{"compound": "adsorbed AlH2(acac) on the rhodium (111) surface", "system": "acac: acetylacetonate", "method": "rev-vdW-DF2", "remark": "some starts fell apart, so it may be short-lived", "Al-C bond length within the adsorbate [Å]": 2.37, "Al-O bond length within the adsorbate [Å]": 1.73, "longest Al-H bond length within the adsorbate [Å]": 1.91}
{"compound": "Al(CH2CHCH2)I(ads) on CoAl(110) with Al/Co termination", "method": "rev-vdW-DF2", "Al-C bond length within the adsorbate [Å]": 1.99, "longest C-C bond length within the adsorbate [Å]": 1.51, "C-H bond length within the adsorbate [Å]": 1.17, "Al-I bond length within the adsorbate [Å]": 2.81}
{"compound": "Al(N(CH3)2)2Cp adsorbed on Al-terminated γ-TiAl(110)", "method": "rev-vdW-DF2", "Al-C bond length within the adsorbate [Å]": 2.14}
{"compound": "Al(CH2CHCH2)I2(ads) on RhAl(110) with Al/Rh termination", "method": "rev-vdW-DF2", "remark": "some starts fell apart, so it may be short-lived", "Al-C bond length within the adsorbate [Å]": 2.02, "longest Al-I bond length within the adsorbate [Å]": 2.92}
{"compound": "Al(N(CH3)2)Cp adsorbed on Al/Ir-terminated IrAl(110)", "method": "rev-vdW-DF2", "Al-C bond length within the adsorbate [Å]": 2.18, "longest C-C bond length within the adsorbate [Å]": 1.52}